Simulation summary

According to harmonic transition-state theory on rev-vdW-DF2, the formation of surface-bound EtCp and one O adatom from the adsorbed ring species cyclo[C(CH₂CH₃)(O)CHCHCHCH] on Ru(101̄5) (remark: this method missed its lab check on barriers) has a log10 k_fwd (s⁻¹) at 200 °C of 11.5, a log10 k_fwd (s⁻¹) at 300 °C of 11.8, a log10 k_fwd (s⁻¹) at 400 °C of 12.0 and a log10(k_rev/s⁻¹) at 300 °C, per site at unit coverages of -1.7.
At the harmonic transition-state theory on rev-vdW-DF2 level, the reaction MoO2Br2* → MoOBr2* + O* on Mo(110) precovered with 5.3 H per nm² (1.12 nm² cell) (remark: this method missed its lab check on clean surfaces' barriers; it may split as it lands; the barrier may be too high, as the path starts above the reactants' lowest state; may be too fast, as any rise to the separated fragments isn't counted) shows a log10 k_fwd (s⁻¹) at 200 °C of 6.2, a log10 k_fwd (s⁻¹) at 300 °C of 7.4 and a log10 k_fwd (s⁻¹) at 400 °C of 8.2.
At the harmonic transition-state theory on rev-vdW-DF2 level, the reaction AlH(N(CH3)3)* → AlH* + N(CH3)3* on Ir(111) (remark: this method missed its lab check on barriers; a bond is so stretched that an adsorbate may be little more than its pieces; the barrier may be far too high, as the path may not begin at the reactant's lowest pose) shows a log10 k_fwd (s⁻¹) at 200 °C of -0.6, a log10 k_fwd (s⁻¹) at 300 °C of 1.9 and a log10 k_fwd (s⁻¹) at 400 °C of 3.6.
According to harmonic transition-state theory on r2SCAN+rVV10//rev-vdW-DF2, the decomposition of surface-bound SiHF₂ to surface-bound SiHF and fluorine adatom on Rh(211) (remark: the same calculation in rev-vdW-DF2 missed its lab check on barriers; only an estimate, as no saddle converged; the slab's lower magnetic state isn't used; further bonds break past the saddle) has a log10 k_fwd (s⁻¹) at 200 °C of 5.6, a log10 k_fwd (s⁻¹) at 300 °C of 6.8, a log10 k_fwd (s⁻¹) at 400 °C of 7.7 and a log10(k_rev/s⁻¹) at 300 °C, per site at unit coverages of 4.2.